Calculated properties

* the reaction Cu(hfac)2(g) + Al(CH3CH(CH2)CH3)3(g) → CuAl(s) + 2 Hhfac(g) + 1/2 CH3CH(CH3)CH3(g) + 5/2 CH3C(CH2)CH3(g), Hhfac: hexafluoroacetylacetone (enol), hfac: hexafluoroacetylacetonate: ωB97M-V with measured sublimation enthalpies and rev-vdW-DF2's formation energy of the solid (remark: this method missed its lab check) Δ_rH(298 K) 0.34 eV
* SiI3OCH3(ads) on HfSi(210) (Si-term., b < c < a): RPBE//rev-vdW-DF2 (remark: the same calculation in rev-vdW-DF2 missed its lab check; an adsorbate has partly split; some starts fell apart, so it may be short-lived) binding energy to the surface (negative if bound) -1.22 eV, E_f vs. CH4(g), H2O(g), SiH4(g), HI(g) and H2(g) -2.38 eV
* gaseous Co(OH), name: hydroxocobalt: binary-encounter-Bethe (BEB) theory on Hartree-Fock orbitals with an ωB97M-V threshold (remark: not checked against measurements; its ionization threshold is unsure; spin-contaminated) total electron impact ionisation cross-section at 10 eV 0.375 Å², total electron impact ionisation cross-section at 12 eV 0.741 Å², total electron impact ionisation cross-section at 15 eV 1.43 Å², total electron impact ionisation cross-section at 20 eV 2.48 Å²
* clean (0001) surface of ruthenium, Si atom (bonded to C and 3 Cl) of intact adsorbed SiMeCl3, adsorbed at an areal density of 0.99/nm²: RPBE ΔSCF on r2SCAN+rVV10 geometries (remark: not checked against measurements; at best metastable, as a reacted form is lower) core-level Si 2p3/2 binding-energy shift (relative to Si bonded to C and 3 Cl in gaseous SiMeCl3, after adding the adsorbate-free surface's work function) -1.41 eV